Computed values

SrPdAuGa₂ intermetallic (space group P4/nmm)
functional: r²SCAN
electron occupation of the 4d subshell per palladium atom: 9.4
Pd 4d-band center vs. EF (occupied states): -3.35 eV
electron occupation of the 5d subshell per gold atom: 9.6
Au 5d-band center vs. EF (occupied states): -5.15 eV
electron occupation of the 4s subshell per gallium atom: 1.4
Ga 4s-band center vs. EF (occupied states): -6.36 eV